Simulation summary

Task: estimate the r2SCAN-D4//PBE0-D3(BJ) result for the gas-phase reaction [V(vinyl)4]2 → 2 V(vinyl)4 (remark: not checked against measurements; a ground state's spin is unsure; a species has a lower, rearranged form).
Answer: dissociation enthalpy at 298 K 58.4 kJ/mol

Q: What does HSE06 ΔSCF on r2SCAN+rVV10 geometries give for a C atom (in C2H5O3Zn; bonded to 3 H and C) of the adsorbed product of the step O-ZnEt* + O3 → O-Zn(OOOEt)* (earlier: ZnEt2 binds at O-H and loses Et as C2H6) on hydroxylated wurtzite ZnO(0001), with 5.6 bridging OH per nm² (coverage 0.92 per nm²) (remark: not checked against measurements; the slab has an unscreened polarization field; the product may have lower forms)?
A: The core-level C 1s binding-energy shift (relative to C bonded to 3 H and C in gaseous ZnEt2) is -1.80 eV.

Task: estimate the HSE06 on r2SCAN geometries result for an O atom (bonded to 3 Ga and 1 Zn at 1.87 to 2.03 Å) in amorphous In-Ga-Zn oxide (In:Ga:Zn = 1:3:6) (defect-free, quenched sample 2) (remark: such values missed their lab check; a learned potential made the glass).
Answer: quadrupole coupling C_Q of ¹⁷O -2.08 MHz

Q: What does PBEsol on HSE06 geometries give for Sb on Si's site next to interstitial Si in diamond cubic Si (Fd-3m) (charge 0, spin 1/2, about Cs symmetry, nucleus: Si with 4 Si at 2.32 to 2.37 Å, 5.08 Å from the atom with the most spin, mean of 2 alike) (remark: the isotropic part lacks core polarization)?
A: The isotropic ²⁹Si hyperfine coupling a is -40.7 MHz and the axial ²⁹Si hyperfine coupling b (A∥ = a + 2b) is -2.81 MHz.

Task: estimate the LAK on r2SCAN geometries result for an O atom (bonded to 3 Ga; 2.84 Å from the defect) at interstitial H (charge -1; as H on metal; nearest metals In at 1.9 Å, In at 1.9 Å, Ga at 2.8 Å, Ga at 2.8 Å and Zn at 3.2 Å) in amorphous InGaZnO4 (remark: such values missed their lab check; a learned potential made the glass; usually not the lowest form at this charge; includes a lasting rearrangement of the glass).
Answer: quadrupole coupling C_Q of ¹⁷O 6.02 MHz

Task: estimate the ωB97M-V//ωB97X-D3(BJ) result for the gas-phase dissociation AlH2(NHMe)⁻ → AlH2 + NHMe⁻ (remark: not checked against measurements; the ion is at best metastable).
Answer: dissociation energy at 0 K 3.76 eV

Q: What does DLPNO-CCSD(T)/CBS//B3LYP-D4 plus ωB97M-V/SMD solvation give for the aqueous reaction Si(OH)$_3$-NH$_2$ + NH$_2$O⁻ (Si–N scission, SiN_x cluster model) (plus 3 explicit H2O, etchant conc. 1 M, proceeding associatively) (remark: this method missed its lab check)?
A: The Gibbs energy of the third intermediate relative to the separated reactants (adduct, 25 °C) is -14.9 kJ/mol, the Gibbs energy of the fourth transition state relative to the separated reactants (Si-N breaks, 25 °C) is -11.6 kJ/mol and the Gibbs energy of the product complex relative to the separated reactants (25 °C) is -49.3 kJ/mol.

Q: What does ωB97X-D3(BJ) give for gaseous Al(N(CH3)2)(CH3)2?
A: The dipole moment is 0.17 D.

Q: What does r2SCAN+rVV10 give for CoCp(CO)2 adsorbed on α-quartz SiO2(0001) with 9.7 geminal silanols per nm² (molecular adsorbate, areal density 0.70 nm⁻²)?
A: The deformation energy of the surface is 0.03 eV, the deformation energy of the adsorbate is 0.01 eV, the interaction energy of the deformed adsorbate and surface is -0.58 eV and the nonlocal dispersion term of the adsorption energy is -0.36 eV.

Task: estimate the r²SCAN result for Ti$_{\mathrm{Al}}$–H$_{\mathrm{i}}$ in wurtzite aluminium nitride (#186) (defect charge of 0) (remark: such values missed their lab check, which had only other elements).
Answer: initial-state Al 2p binding-energy shift from the perfect crystal (mean over 2 atoms 2.3 Å from the defect's centre) 0.06 eV, initial-state Al 2p binding-energy shift from the perfect crystal (mean over 2 atoms 2.7 Å from the defect's centre) 0.15 eV, initial-state Al 2p binding-energy shift from the perfect crystal (one atom 3.3 Å from the defect's centre) 0.05 eV, initial-state Al 2p binding-energy shift from the perfect crystal (one atom 3.5 Å from the defect's centre) -0.01 eV and initial-state Al 2p binding-energy shift from the perfect crystal (one atom 4.5 Å from the defect's centre) -0.16 eV

Task: estimate the RPBE result for interfacial Al in the Rh(111)/N-TiN(111) coincidence interface (N-terminated TiN) (one solute per 1.00 nm² of interface, lattice-matched at 16:13 surface cells with a 13.9° twist, mismatch strain of -0.4% and -0.4% taken up by TiN) (remark: the same calculation in r2SCAN missed its lab check; an idealized interface, with no sites tried inside the TiN).
Answer: Rice-Wang change in the work of separation per solute atom (negative if embrittling) (solute on the Rh fracture surface) -0.04 eV

Task: estimate the HSE06 ΔSCF on r2SCAN+rVV10 geometries result for a surface Ge atom (bonded to 3 Ge, and to F of the adsorbate; 0.6 Å below the adsorbate-free surface's top heavy atom) beside reacted XeF2 (split into Xe (with no bond to the surface) and 2 × F (on Ge)) on pristine p(2×2)-reconstructed Ge(100) with buckled dimers (θ = 0.78 nm⁻²) (remark: its lab check passed, but had no case like this; a 3p hole stands in for the 3d one; other products may be lower).
Answer: core-level Ge 3d5/2 binding energy (from the vacuum level of the adsorbate-free surface, calibrated to one measured line) 34.59 eV and core-level Ge 3d5/2 binding-energy shift (relative to the substrate's own line) 0.77 eV

Q: What does HSE06 on r2SCAN geometries give for an O atom (bonded to 2 In and 1 Ga; 3.86 Å from the defect) at interstitial H (charge +1; as a hydroxyl; nearest metals In at 2.7 Å, In at 2.7 Å, Ga at 2.8 Å, In at 2.8 Å and In at 2.9 Å) in amorphous indium gallium oxide with an atomic In:Ga ratio of 1:1 (remark: such values missed their lab check; a learned potential made the glass; includes a lasting rearrangement of the glass)?
A: The quadrupole coupling C_Q of ¹⁷O is 5.14 MHz.

Task: estimate the harmonic transition-state theory on rev-vdW-DF2 result for the loss of one H atom from adsorbed CH$_3$CH$_2$CH$_2$C to the Pt(111) surface, leaving CH$_3$CH$_2$CHC* and H* (remark: this method missed its lab check on barriers).
Answer: log10 of the forward rate constant in s⁻¹ (200 °C) 4.6, log10 of the forward rate constant in s⁻¹ (300 °C) 6.1, log10 of the forward rate constant in s⁻¹ (400 °C) 7.1 and log10 of the backward rate constant in s⁻¹ (300 °C, per site at unit coverages) 6.1

Q: What does RPBE ΔSCF on r2SCAN+rVV10 geometries give for a surface Ni atom (bonded to 6 Si; 2.0 Å below the surface's top heavy atom; one of 4 alike) of bare NiSi(010), in the setting Pnma, whose b is the shortest axis (remark: its lab check passed, but had no case like this; the thin slab distorts; the surface is metastable, as it has a lower form)?
A: The core-level Ni 2p3/2 binding-energy shift (relative to the substrate's own line) is -0.17 eV.

Task: estimate the ωB97M-V//ωB97X-D3(BJ) result for the gas-phase dissociative ionization e⁻ + CuF(NH2) → Cu(NH2) + F⁺ + 2 e⁻ (remark: not checked against measurements; the double hybrid and the other functionals disagree).
Answer: thermochemical threshold energy at 0 K 21.65 eV

Q: What does r2SCAN + T-matrix and Boltzmann transport give for Mo$_{\mathrm{B}}$ in c-boron monophosphide (-1 charge state, 1 × 10²⁰ defects per cm³, at 300 K within the relaxation time approximation, excluding scattering by free carriers) (remark: this method missed its lab check on dopants that give free carriers)?
A: The phonon frequency (below which 50% of the heat is carried) is 5.3 THz and the phonon mean free path (below which 50% of the heat is carried) is 130 nm.

Q: What does scalar-relativistic r2SCAN give for a pair of neutral He and Sc atoms in vacuum (spin-polarized (unrestricted), lowest state found)?
A: The expectation value of S² (1.2 Å apart) is 1.00, the expectation value of S² (1.3 Å apart) is 1.08, the expectation value of S² (1.4 Å apart) is 1.15, the expectation value of S² (1.5 Å apart) is 1.20, the expectation value of S² (1.6 Å apart) is 1.24 and the expectation value of S² (1.8 Å apart) is 1.28.

Task: estimate the scalar-relativistic CCSD(T) result for an isolated pair of neutral Ti and Se atoms (lowest electronic state found, head-on collision, by centre-of-mass energy) (remark: not checked against measurements; less sure, as one determinant describes the pair poorly).
Answer: distance of closest approach (at 100 eV) 1.030 Å

Task: estimate the r²SCAN result for V_O near the a-HfO$_2$/a-In$_2$O$_3$ interface (5.4 Å into the amorphous HfO2 from interface 1, total charge +1, reaction: H in the O vacancy → the vacancy + H on a nearby anion) (remark: one path at one site in one model; the products have a lower arrangement; only H's modes are counted; not checked against measurements).
Answer: zero-point correction to the forward barrier (with hydrogen) -0.037 eV, zero-point correction to the forward barrier (with deuterium) -0.026 eV, zero-point correction to the reverse barrier (with hydrogen) -0.153 eV, zero-point correction to the reverse barrier (with deuterium) -0.108 eV, zero-point correction to the reaction energy (with hydrogen) 0.117 eV and zero-point correction to the reaction energy (with deuterium) 0.083 eV

Task: estimate the vdW-DF2 result for AlMe2Cl adsorbed on bare TiN(111), ending in Ti (coverage 1.08 per nm², reacted: split into AlCH3 (on Ti), CH3 (on Ti) and Cl (on Ti), 1 Al-C and 1 Al-Cl bonds opened) (remark: the same calculation in r2SCAN+rVV10 missed its lab check; counts from the monomer, though the vapour can be largely dimers; other products may be lower).
Answer: reactive adsorption energy from the gas (negative if exothermic) -3.84 eV

Task: estimate the ωB97M-V without VV10//ωB97X-D3(BJ) result for gaseous MeOCH2CH2OMe (name: 1,2-dimethoxyethane).
Answer: dipole moment 0.00 D and mean static electronic polarizability 9.59 Å³

Q: What does RPBE//rev-vdW-DF2 give for SiH$_3$I adsorbed on Si-terminated PtSi(011) (axes b < a < c) (remark: the same calculation in rev-vdW-DF2 missed its lab check)?
A: The adsorption energy (negative if bound) is 0.19 eV and the formation energy (against SiH4(g), HI(g) and H2(g)) is -0.43 eV.

Task: estimate the r2SCAN+rVV10 result for a free-standing (100) film of 8 cation layers cut from tetragonal (P42/nmc) ZrO2 (indexed on a 3.6 × 3.6 × 5.2 Å cell, with 3 HF taken up on each face per 37 Å² cell) (remark: not checked against measurements; it may have no barrier to the lower form; sensitive to the arrangement of H; only metastable; the k-mesh can miss a band edge).
Answer: ionisation energy (face with the higher vacuum level) 7.77 eV, ionisation energy (face with the lower vacuum level) 7.44 eV, electron affinity (face with the higher vacuum level) 3.47 eV, electron affinity (face with the lower vacuum level) 3.13 eV and calculated band gap (counting any surface states) 4.30 eV

Task: estimate the rev-vdW-DF2 result for Fe on S's site in free-standing monolayer 2H-WS2 (remark: such values missed their lab check).
Answer: transition level above valence band (+1/0) 0.40 eV, transition level below conduction band (+1/0) 1.46 eV, transition level relative to the vacuum level (+1/0) -5.53 eV, transition level above valence band (0/-1) 2.09 eV, transition level below conduction band (0/-1) -0.23 eV and transition level relative to the vacuum level (0/-1) -3.84 eV

Q: What does BEEF-vdW on rev-vdW-DF2 geometries give for an ordered monolayer of the amine C10H6F17N (R-NH2 → RNH2*, R = 1H,1H,2H,2H-perfluorodecyl) on pristine anatase TiO$_2$(101) (molecules packed at 2.07 per nm², 2 to a cell) (remark: not checked against measurements)?
A: The reaction energy per molecule (from the uncoated surface and the gas, negative if favourable) is -1.81 eV.

Task: estimate the ωB97M-V//ωB97X-D3(BJ) result for the gas-phase dissociation RuCp(CO)2⁻ → RuCp(CO)⁻ + CO (remark: not checked against measurements).
Answer: dissociation energy at 0 K 2.75 eV

Task: estimate the HSE06 result for the C_O substitution in the W(110)/amorphous SiO$_2$/W(110) sandwich containing 1.8 extra O per nm² (1.2 Å from the outermost atomic plane of the electrode at interface 1, coordinated by 1 Si and 2 W, 8.8×10¹³ cm⁻²) (remark: one site in one model; only its sign was checked against measurements).
Answer: shift of the electron barrier (positive if the effective work function rises) 0.07 eV

Task: estimate the B2GP-PLYP-D3(BJ)//ωB97X-D3(BJ) result for the gas-phase dissociation GaBr3(PMe3) → GaBr2(PMe3) + Br (remark: not checked against measurements).
Answer: bond dissociation energy at 0 K 3.91 eV

Q: What does LAK on r2SCAN geometries give for a Ga atom (bonded to 4 O; 3.92 Å from the defect) at an O vacancy (charge 0; the missing O was bonded to 4 Zn; nearest metals Zn at 1.5 Å, Zn at 1.8 Å, Zn at 1.9 Å, Zn at 2.8 Å and Zn at 3.3 Å) in amorphous In-Ga-Zn oxide (In:Ga:Zn = 1:1:4) (remark: such values missed their lab check; a learned potential made the glass)?
A: The quadrupole coupling C_Q of ⁷¹Ga is -13.1 MHz.

Q: What does transition-state theory on rev-vdW-DF2//r2SCAN+rVV10 give for the reaction [C4H9O3P]H* + MoF6 → [C4H9O3P]MoF5* + HF at a full inhibitor layer of butylphosphonic acid (bound by BuPO3H2 + OH* → PC4H10O3* + H2O; 5.4 per nm²), less one molecule per cell, on OH-terminated amorphous Al$_2$O$_3$ (7.2 OH nm⁻²) (supercell area 1.11 nm², p$_{gas}$ = 10 Pa) (remark: not checked against measurements; from a constrained structure, not a true saddle; one patch of a glass that a learned potential made; the reference layer relaxed to a lower form; the slab has a lower form; with estimated vibrations)?
A: The log10 of the net rate per site in s⁻¹, ignoring competing reactions (250 °C) is -2.4, the log10 of the net rate per site in s⁻¹, ignoring competing reactions (400 °C) is -2.2 and the log10 of the net rate per site in s⁻¹, ignoring competing reactions (550 °C) is -2.1.

Q: What does RPBE//r2SCAN+rVV10 give for the reaction HF(g) → HF(surface, split or whole) on initially bare GaAs(110), after adsorbing 0.7 HF per nm² (1.35 nm² cell) (remark: r2SCAN+rVV10 missed its lab check on metals)?
A: The mean reaction energy (from zero up to this coverage) is -0.49 eV.